DFT results

MACE-MPA-0 (machine-learned potential) predicts that TaCo3Al2 [P4/mmm, no. 123] has a bulk modulus B of 196 GPa.
DFT-r2SCAN predicts that Sc4ZnC2Pb [P-6m2, no. 187] has a bulk modulus B of 87 GPa.
SOGGA gives SiO2 [C2/m] a bulk modulus B of 241 GPa. Experiment gives SiO2 (amorphous) a bulk modulus of 38 GPa (293 K).
DFT-r2SCAN predicts that Ca4MgIn3 [R-3m, no. 166] has a bulk modulus B of 35 GPa.
GAM gives InSbTe2 [P4/mmm, no. 123] a bulk modulus B of 31 GPa.
r²SCAN+D3(BJ) predicts that VNb2WSe8 [Pmm2, no. 25] has a bulk modulus B of 47 GPa.
DFT-r2SCAN predicts that MnNi2Ga3 [P4/mmm, no. 123] (cell parameters taken from MnNi2Al3) has a bulk modulus B of 145 GPa.
DFT-HSE06 gives Ag4CuAl3 [P2/m, no. 10] a bulk modulus B of 98 GPa.
DFT-PBEsol predicts that RhPt5Al4 [P4/mmm, no. 123] has a bulk modulus B of 218 GPa.
DFT-r2SCAN predicts that ordered In0.5Ga1.5NAs [R3m, no. 160] (at p = 8 GPa) has a bulk modulus B of 123 GPa.
DFT-PBEsol predicts that ZrMoSi [I4/mmm, no. 139] has a bulk modulus B of 178 GPa.
CAM-B3LYP+SOC gives TlLuTe2 [P63/mmc, no. 194] (cell parameters taken from CsLuTe2) a bulk modulus B of 18 GPa.
MACE-MPA-0 (machine-learned potential) predicts that Pd3PtTe6 [R3m] has a bulk modulus B of 41 GPa.
DFT-r2SCAN gives Gd3Fe5O12 [Ia-3d] a bulk modulus B of 164 GPa.
PET-OMat-S (machine-learned potential) gives TiV3Co4Si4 [Pm, no. 6] a bulk modulus B of 195 GPa.
DFT-r2SCAN gives RhSn2 [Fm-3m, no. 225] a bulk modulus B of 114 GPa.
MACE-MPA-0 (machine-learned potential) predicts that ordered Sr0.5Ca0.5NbO3 [P4/mmm, no. 123] has a bulk modulus B of 181 GPa.
DFT-r2SCAN predicts that RhCu2 [Cmcm] (on the lattice of NiCu2) has a bulk modulus B of 331 GPa.
DFT-HSE06 gives YPtAu4 [F-43m] a bulk modulus B of 141 GPa.
PET-OMat-S (machine-learned potential) gives ordered Mg0.75Zn0.25Se0.25S0.5Te0.25 [Fmm2, no. 42] a bulk modulus B of 48 GPa.
DFT-PBEsol gives LaZnGa [C2/m, no. 12] a bulk modulus B of 63 GPa.
EAM (force field) gives Co2Ni7 [P-31m, no. 162] a bulk modulus B of 179 GPa.
optB88-vdW predicts that InBi2Se4 [R-3m, no. 166] has a bulk modulus B of 37 GPa.
PET-OMat-S (machine-learned potential) gives Mg2Hg5Se2Te5 [R3m, no. 160] a bulk modulus B of 35 GPa.
DFT-PBEsol predicts that Sr2HFBr2 [P-4m2, no. 115] has a bulk modulus B of 42 GPa.
DFT-PBEsol predicts that Sc3Ni2Ag [P4/mmm] has a bulk modulus B of 108 GPa.
DFT-PBEsol predicts that GaPbIO6 [P312, no. 149] has a bulk modulus B of 103 GPa.
SevenNet-0 (machine-learned potential) gives MgZnZr2P4O16 [C2/m] a bulk modulus B of 58 GPa.
SevenNet-0 (machine-learned potential) gives La6GeSb2 [Amm2, no. 38] (remark: doubtful) a bulk modulus B of 46 GPa.
PET-OMAD-S (machine-learned potential) gives BaCa2Zn2CdSn [R3m] a bulk modulus B of 31 GPa.
MACE-MPA-0 (machine-learned potential) gives Sc6TeSe4 [C2/m, no. 12] a bulk modulus B of 69 GPa.
SG4 gives In5Ga2As7 [R3m, no. 160] a bulk modulus B of 59 GPa.